{"compound": "amorphous mixed oxide of indium, gallium and zinc in the atomic proportions 3:1:1", "system": "O atom (neighbours In at 2.06 Å (which has 6 O), In at 2.07 Å (5 O), In at 2.14 Å (5 O)), pristine structure from quench run 6, 1 eV line broadening, absolute energy scale set by the measured peak of ZnO", "method": "LAK with a full core hole on r2SCAN geometries", "remark": "not checked against measurements; a learned potential made the glass", "O K-edge absorption cross section at the 1st of 3 peaks [Mb]": 1.04, "σ_abs at O K-edge peak 2 of 3 [Mb]": 0.48, "maximum cross-section of the 3rd of 3 peaks in the O K-edge absorption spectrum [Mb]": 0.53}
{"compound": "amorphous In-Ga oxide (In:Ga = 1:5)", "system": "O atom (bonded to 1 In and 2 Ga; 2.26 Å from the defect) at an O vacancy holding one H (charge +1; as H on metal; the missing O was bonded to 3 Ga; nearest metals Ga at 1.5 Å, Ga at 1.9 Å, Ga at 3.4 Å, Ga at 3.6 Å and Ga at 3.6 Å)", "method": "DFT (r2SCAN)", "remark": "not checked against measurements; a learned potential made the glass; includes a lasting rearrangement of the glass; without the cell's charged background, about 0.2 eV higher per unit of positive charge; with the core hole its sign may differ", "initial-state oxygen 1s core-electron binding energy minus its mean value in the film without defects [eV]": -0.17, "initial-state contribution to the O 1s binding energy shift, referenced to the same atom with no defect present [eV]": -0.17}
{"compound": "diffusion of the pair of substitutional Mg and a vacancy on Al sites along the (211) twin boundary in θ-CuAl2", "method": "RPBE", "remark": "not checked against measurements", "defect segregation energy, E_seg, from the CuAl2 bulk to the boundary (negative for attraction) [eV]": -0.43}
{"compound": "clean (100) surface of germanium with buckled dimers in a p(2×2) arrangement", "system": "one impact of a neutral 25 eV Ar atom, θi = 0°, aim point 0.1 Å off the centre of the largest gap between the top atoms, impact parameters 1.88 Å to Ge (1.6 Å below the top) and 0.26 Å to Ge (3.0 Å below the top), T = 0 K, at the instant of maximum force on the projectile", "method": "PBEsol on r2SCAN geometries", "remark": "not checked against measurements; one trajectory, not a mean", "E_pot relative to the resting slab plus the isolated projectile [eV]": 16.02}